Simulation summary

We ran PBEsol on r2SCAN+rVV10 geometries on a free-standing (111) film of 6 cation layers cut from monoclinic (P21/c) HfO2 (bare, doped with 2 Gd for Hf and 1 O vacancy per 49 Å² cell, dopants in the second cation layer) (remark: the same calculation in r2SCAN+rVV10 missed its lab check) and found that its segregation energy from the film's middle (negative if favorable) is -0.578 eV per Gd.

We ran r2SCAN+rVV10 on an isolated slab with 6 metal-atom layers built from bulk ferroelectric Pca21 Hf$_{0.5}$Zr$_{0.5}$O$_2$ in the (111) orientation (polar axis c, Hf and Zr in alternate planes, with 1 × (OH⁻ added on the positive face and H⁺ added on the negative face), doped with 2 Gd for Hf and 1 O vacancy per 45 Å² cell, dopants in the outermost cation layer at the polarization's negative face) (remark: this method missed its lab check; includes a lasting rearrangement of the host; the doped film is only metastable with the dopants in the middle) and found that its segregation energy from the film's middle (negative if favorable) is -0.798 eV per Gd.